First-principles data

HSE06 hybrid DFT run on La2FeTe (space group R-3m) finished: energy of formation = -0.66 eV/atom
rev-vdW-DF2 run on CrFCl2 (space group Immm, No. 71), +1% isotropic strain within the (001) plane finished: net moment = 0.75 μB/atom
HSE06 hybrid DFT run on L10 NiPt (space group P4/mmm), +1.5% shear strain between [001] and [100] (remark: doubtful: the cells may be in different spin or electronic states, so their differences needn't come from the stated change) finished: net moment = 0.78 μB/atom; vs experimental value: unstrained NiPt (disordered, Fm-3m): saturation moment per atom 0.25 μB (disordered, vibrating sample magnetometer)
r2SCAN meta-GGA run on Ag4SiCS6 (space group Pm) finished: energy of formation = -0.14 eV/atom